Computed values

revTPSS run on CdNi₂Sc (Fm-3m, cubic) finished: theoretical band gap = 0.00 eV
HISS run on InZr₂N (P6₃/mmc, hexagonal) finished: theoretical band gap = 0.00 eV
HSE06+D3(BJ) run on SnZrHfS₃Se₃ (Cm, monoclinic) finished: theoretical band gap = 1.09 eV
DFT (r2SCAN) run on Cu₂PbSr₃O₆ (P-1, triclinic), ordered P-1 structure with 44% unlike-atom pairs finished: theoretical band gap = 0.00 eV
hybrid DFT (HSE06) run on W₂BaO₄ (I4₁/amd, tetragonal) finished: theoretical band gap = 0.00 eV
hybrid DFT (HSE06) run on AuCdSb (P6₃mc, hexagonal) finished: theoretical band gap = 0.00 eV
rVV10 run on alpha-tetrathiafulvalene (C6H4S4) (P21/c), at 0.5 GPa finished: theoretical band gap = 1.17 eV
PBE0@PBE run on AlB₅N₆ (P3m1, trigonal), -3.6% isotropic strain within the (10-10) plane finished: theoretical band gap = 5.44 eV
hybrid DFT (HSE06) run on PtIrRaO₆ (P312, trigonal) (remark: doubtful: the run may have ended in a false, metastable or unconverged electronic or spin state) finished: theoretical band gap = 0.00 eV
DFT (r2SCAN) run on ZnAu₂LaGe (P4/nmm, tetragonal), using the LaAu₂ZnSn cell parameters finished: theoretical band gap = 0.00 eV
hybrid DFT (HSE06) run on Zr₂GeC MAX phase, +2.25% isotropic strain within the (0001) plane finished: theoretical band gap = 0.00 eV
DFT (LDA) run on W₂TaZrC₄ (C2/m, monoclinic), P = 4.5 GPa finished: theoretical band gap = 0.00 eV
TM run on indium nitride (P4₂/mnm, tetragonal), (001) plane strained biaxially by -1.5%, remaining dimensions unchanged finished: theoretical band gap = 0.00 eV; vs lab value: unstrained InN (P63mc): band gap = 0.67 eV (direct)
DFT (PBEsol) run on La2AuCdSi2 (P-6m2), on the lattice of La2AuZnSi2 finished: theoretical band gap = 0.00 eV
HSE12 run on Hg₂PtPd₂O₈ (C2/m, monoclinic) finished: theoretical band gap = 2.60 eV
MN15-L run on Au₂InSb (P4/mmm, tetragonal), +1% [100] uniaxial strain finished: theoretical band gap = 0.00 eV
hybrid DFT (HSE06) run on Co₅Hf (Cmmm, orthorhombic) finished: theoretical band gap = 0.00 eV
HISS run on ErV2 (P6/mmm) finished: theoretical band gap = 0.00 eV
DFT (r2SCAN) run on ordered AuGaSe₁.₅S₀.₅ (Fmm2, orthorhombic) finished: theoretical band gap = 0.89 eV
hybrid DFT (HSE06) run on brookite titanium dioxide, sheared by +1.8% between the [001] and [100] axes finished: theoretical band gap = 3.79 eV; vs lab value: unstrained TiO2 (brookite, Pbca): band gap = 3.2 eV (approximate)
HLE17 run on ordered Mg₂Sc₃Hf₀.₅Zr₀.₅ (I4/mmm, tetragonal), -2% isotropic strain within the (001) plane finished: theoretical band gap = 0.00 eV
optPBE-vdW run on Ni₂Co₂Fe₃Mn (Amm2, orthorhombic), P = 15 GPa finished: theoretical band gap = 0.00 eV
rMGGAC run on rock-salt beryllium oxide finished: theoretical band gap = 9.79 eV; vs lab value: BeO (P63mc): band gap = 10.6 eV
HISS run on Fe2IrB3 (R32) finished: theoretical band gap = 0.00 eV